| compound | system | theory | result |
|---|---|---|---|
| first intermediate in the aqueous cleavage of the Si-O bond of Si(OH)3-OC(O)CH3 (a cluster model of deposited SiO2) by HF | 3 further explicit waters, etchant at 1 mol/L, associative path; at this point: adduct | B3LYP-D4/C-PCM | interatomic distance r(Si-O) for the bond to the departing group 1.889 Å; new-bond length d(Si–F) 1.698 Å; ∠(new ligand–central atom–leaving group) 178 degrees |
| second activated complex formed as H3PO4 splits the silicon–oxygen bond of Si(OH)2F-OSiH3 (a cluster mimicking SiO2) in aqueous solution | 1 further explicit water, etchant at 1 mol/L, associative path; at this point: H transfer | B3LYP-D4/C-PCM | interatomic distance r(Si-O) for the bond to the departing group 1.817 Å; imaginary frequency magnitude 484 cm-1 |
| the fourth transition state in the aqueous cleavage of the Si-O bond of Si(OH)F2-OSiH3 (a cluster model of SiO2) by water | 4 further explicit waters, in pure water, associative path; at this point: Si-O breaks | B3LYP-D4/C-PCM | interatomic distance r(Si-O) for the bond to the departing group 2.174 Å; imaginary frequency magnitude 128 cm-1 |
| second transition state in the aqueous cleavage of the Si-O bond of Si(CH3)2-O in the ring Si(CH3)2O(SiH2O)2 (a cluster model of a low-k organosilicate) by HF2⁻ | 3 further explicit waters, etchant at 1 mol/L, associative path; at this point: Si-O breaks and H transfer | B3LYP-D4/C-PCM | interatomic distance r(Si-O) for the bond to the departing group 2.236 Å; imaginary frequency magnitude 113 cm-1 |
| second reaction intermediate of Si-O bond breaking in the wet etching of SiO2 by aqueous H2F3⁻ (cluster model Si(OH)F2-OSi(OH)3) | 3 further explicit waters, etchant at 1 mol/L, associative path; at this point: adduct | B3LYP-D4/C-PCM | interatomic distance r(Si-O) for the bond to the departing group 1.614 Å |
| the first transition state in the aqueous cleavage of the Si-O bond of Si(OH)2F-OSi(OH)3 (a cluster model of SiO2) by water | 2 further explicit waters, in pure water, associative path; at this point: Si-O forms | B3LYP-D4/C-PCM | interatomic distance r(Si-O) for the bond to the departing group 1.627 Å; imaginary frequency magnitude 149 cm-1; interatomic distance r(Si-O) for the developing bond 2.244 Å; bond angle between the attacking and departing groups 86 degrees |
| the third transition state in the aqueous cleavage of the Si-O bond of Si(OSiH3)2(O⁻)-OSiH3 (a cluster model of SiO2 in an alkali) by HF with H3O⁺ | 3 further explicit waters, etchant at 1 mol/L, its parts already together, associative path; at this point: Si-O breaks | B3LYP-D4/C-PCM | interatomic distance r(Si-O) for the bond to the departing group 2.287 Å; imaginary frequency magnitude 121 cm-1 |
| first reaction intermediate formed when the HF2⁻ ion cleaves the Si-O bond of SiF3-OSiH3 (a model cluster for SiO2) in aqueous solution | 1 further explicit water, etchant at 1 mol/L, associative path; at this point: adduct | B3LYP-D4/C-PCM | interatomic distance r(Si-O) for the bond to the departing group 1.667 Å |
| intermediate in the aqueous cleavage of the Si-O bond of Si(NH2)2(OH)-OSiH3 (a cluster model of silicon oxynitride) by H2PO4⁻ | 3 further explicit waters, etchant at 1 mol/L, associative path; at this point: adduct | B3LYP-D4/C-PCM | interatomic distance r(Si-O) for the bond to the departing group 1.668 Å |
| the first intermediate in the aqueous cleavage of the Si-O bond of Si(OSiH3)F2-OSiH3 (a cluster model of SiO2) by HF2⁻ | 6 further explicit waters, etchant at 1 mol/L, associative path; at this point: adduct | B3LYP-D4/C-PCM | interatomic distance r(Si-O) for the bond to the departing group 1.664 Å |
| fourth transition state in the aqueous cleavage of the Si-O bond of Si-OH at a corner of the cage Si4O6, whose other corners bear H (a cluster model of SiO2) by water (helped by H3PO4) | 3 further explicit waters, etchant at 1 mol/L, associative path; at this point: Si-O breaks | B3LYP-D4/C-PCM | interatomic distance r(Si-O) for the bond to the departing group 2.480 Å; imaginary frequency magnitude 95 cm-1 |
| the second transition state in the aqueous cleavage of the Si-O bond of Si(OSiH3)F2-OSiH3 (a cluster model of SiO2) by F⁻ | 1 further explicit water, etchant at 1 mol/L, associative path; at this point: Si-O forms | B3LYP-D4/C-PCM | interatomic distance r(Si-O) for the bond to the departing group 1.694 Å; imaginary frequency magnitude 67 cm-1; interatomic distance r(Si-O) for the developing bond 2.876 Å; bond angle between the attacking and departing groups 80 degrees |
| the second transition state in the aqueous cleavage of the Si-O bond of Si(OH)3-OC(O)CH3 (a cluster model of deposited SiO2) by HF with H3O⁺ | 3 further explicit waters, etchant at 1 mol/L, its parts already together, associative path; at this point: Si-O breaks | B3LYP-D4/C-PCM | interatomic distance r(Si-O) for the bond to the departing group 2.191 Å; imaginary frequency magnitude 116 cm-1 |
| gas-phase protolysis SiH(N(CH3)2)(OCH3)2 + CH3OH → Si(N(CH3)2)(OCH3)3 + H2 | - | ωB97X-D3(BJ) | new Si–O bond length in the first product 1.63 Å; Si–O Mayer bond order in the first product (new bond) 1.21; Hirshfeld charge q(Si) in the first product 0.53 e; newly formed H–H bond length in the second product 0.76 Å; Mayer bond order (MBO) of the H–H bond formed in the second product 1.00 |